Calculated properties

Compound; Case; Functional; Remark; Ti 2p3/2 binding energy (referenced to the Fermi level, calibrated to one measured line) [eV]
clean TiN(100) surface; "surface Ti atom (bonded to 5 N, and to Br of the adsorbate; level with the adsorbate-free surface's top heavy atom; one of 4 alike) beside intact adsorbed SiBr4, surface coverage 0.86 nm⁻²"; PBEsol ΔSCF on r²SCAN+rVV10 geometries; "its lab check passed, but had no case like this; partly dissociated, with a bond stretched by over 18%; its calibration, in a metal, may not carry over; at best metastable, as a reacted form is lower"; 454.90